{"formula": "BaPt2Ge2", "sg": "Cmcm", "xc": "r2SCAN meta-GGA", "heat of formation [eV per atom]": -0.83}
{"formula": "Fe3(O2)4(PO4)2", "sg": "C2/m", "xc": "r2SCAN+U", "heat of formation [eV per atom]": -1.29}
{"formula": "C11H18Cl3N2NbO2", "sg": "P-1", "xc": "r2SCAN+rVV10", "heat of formation [eV per atom]": -0.34}
{"formula": "Fr2NaAlF6", "sg": "R-3m", "xc": "r2SCAN meta-GGA", "heat of formation [eV per atom]": -3.39}
{"formula": "ZnAlF5", "sg": "C2/c", "xc": "r2SCAN meta-GGA", "heat of formation [eV per atom]": -3.28}
{"formula": "La4In2S", "sg": "C2/m", "xc": "r2SCAN meta-GGA", "heat of formation [eV per atom]": -1.05}
{"formula": "Ag6AuIn2", "sg": "C2/m", "xc": "r2SCAN meta-GGA", "heat of formation [eV per atom]": -0.08}
{"formula": "Sr2PtZn2", "sg": "C2/m", "xc": "r2SCAN meta-GGA", "heat of formation [eV per atom]": -0.55}
{"formula": "BaZrSi2O7", "sg": "C2", "xc": "r2SCAN meta-GGA", "heat of formation [eV per atom]": -3.27}
{"formula": "MnNi2Ga2", "sg": "P-3m1", "xc": "r2SCAN meta-GGA", "heat of formation [eV per atom]": -0.32}
{"formula": "SrRhCuIn", "sg": "R3m", "xc": "r2SCAN meta-GGA", "heat of formation [eV per atom]": -0.34}
{"formula": "Ba3Sr6Pt", "sg": "R-3m", "xc": "r2SCAN meta-GGA", "heat of formation [eV per atom]": -0.25}
{"formula": "La5CuPb3", "sg": "P6_3/mcm", "xc": "r2SCAN meta-GGA", "heat of formation [eV per atom]": -0.66}
{"formula": "CuNiPdSe4", "sg": "Imma", "xc": "r2SCAN meta-GGA", "heat of formation [eV per atom]": -0.32}
{"formula": "Na2Sc2NpSe6", "sg": "C2/m", "xc": "r2SCAN+rVV10", "heat of formation [eV per atom]": -1.76}
{"formula": "KPbBiCl6", "sg": "P-31c", "xc": "r2SCAN+rVV10", "heat of formation [eV per atom]": -1.53}
{"formula": "CsRhUS3", "sg": "Cmcm", "xc": "r2SCAN+rVV10", "heat of formation [eV per atom]": -1.41}
{"formula": "Rb2Ni3F8", "sg": "C2/m", "xc": "r2SCAN+U", "heat of formation [eV per atom]": -2.51}
{"formula": "CuAu6Zn8", "sg": "R-3", "xc": "r2SCAN meta-GGA", "heat of formation [eV per atom]": -0.18}
{"formula": "MnFe2Ni", "sg": "I4/mmm", "xc": "r2SCAN meta-GGA", "heat of formation [eV per atom]": 0.00}
{"formula": "LaTaSe3", "sg": "C2/m", "xc": "r2SCAN meta-GGA", "heat of formation [eV per atom]": -1.52}
{"formula": "LiAgUTe3", "sg": "Cmcm", "xc": "r2SCAN+rVV10", "heat of formation [eV per atom]": -0.77}
{"formula": "Ni6CuB2", "sg": "Immm", "xc": "r2SCAN meta-GGA", "heat of formation [eV per atom]": -0.14}
{"formula": "NbCo9Al2", "sg": "P4/mmm", "xc": "r2SCAN meta-GGA", "heat of formation [eV per atom]": -0.15}